{"compound": "P42/nmc tetragonal Hf0.5Zr0.5O2 containing 9.38% aluminum and 9.38% phosphorus on the metal sites", "system": "stress-free, one quasi-random Hf13Zr13Al3P3O64 cell", "method": "HSE06 hybrid DFT", "remark": "not checked against measurements; the tetragonal cell is distorted, and is tetragonal only on average", "computed band-gap energy (counting any defect levels) [eV]": 5.5}